Simulation summary

monoclinic hafnium(IV) oxide in #14, O interstitial, charge +1, spin 1/2, about C1 symmetry, nucleus: O with 1 O at 1.38 Å and 3 Hf at 2.17 to 2.77 Å, part of the defect and with the most spin
functional: DD-PBE0 on HSE06 geometries
isotropic hyperfine parameter a for ¹⁷O: -39.8 MHz
uniaxial hyperfine constant b of the oxygen-17 nucleus (A∥ = a + 2b): -101 MHz
Voronoi spin population of the atom: 0.540 electrons

alpha-quartz silicon(IV) oxide, Cr on the Si site, charge -2, spin 2, about C2 symmetry, nucleus: O with 1 Si at 1.55 Å and 1 Cr at 1.97 Å, 1.97 Å from the atom with the most spin, mean of 2 alike
functional: PBEsol on HSE06 geometries
isotropic hyperfine parameter a for ¹⁷O: -0.67 MHz
uniaxial hyperfine constant b of the oxygen-17 nucleus (A∥ = a + 2b): -0.97 MHz
¹⁷O nuclear quadrupole coupling e²Qq/h: -2.31 MHz
Voronoi spin population of the atom: 0.076 electrons